MnCo3Zn (#63)
functional: r2SCAN meta-GGA
occupation n_3d per Mn atom: 5.8
normalized first moment of the occupied Mn 3d projected density of states about EF: -2.05 eV
occupation n_3d per Co atom: 7.8
normalized first moment of the occupied Co 3d projected density of states about EF: -2.46 eV
occupation n_3d per Zn atom: 9.9
normalized first moment of the occupied Zn 3d projected density of states about EF: -7.22 eV

Zr5GaSi3 (#193)
functional: r2SCAN meta-GGA
occupation n_3p per Si atom: 3.0
normalized first moment of the occupied Si 3p projected density of states about EF: -2.54 eV

RbLaZnTe3 (#63)
functional: r²SCAN+rVV10
occupation n_4p per Rb atom: 6.0
centroid of the occupied Rb 4p PDOS (E_VBM = 0): -10.86 eV
occupation n_5d per La atom: 1.9
occupation n_4f per La atom: 0.2
centroid of the occupied La 4f PDOS (E_VBM = 0): -0.83 eV
occupation n_3d per Zn atom: 10

Ag2GeO2F2 (#12)
functional: r2SCAN meta-GGA
occupation n_4d per Ag atom: 9.9
centroid of the occupied Ag 4d PDOS (E_VBM = 0): -1.64 eV
occupation n_4s per Ge atom: 0.6
centroid of the occupied Ge 4s PDOS (E_VBM = 0): -7.98 eV
occupation n_4p per Ge atom: 0.9
centroid of the occupied Ge 4p PDOS (E_VBM = 0): -5.09 eV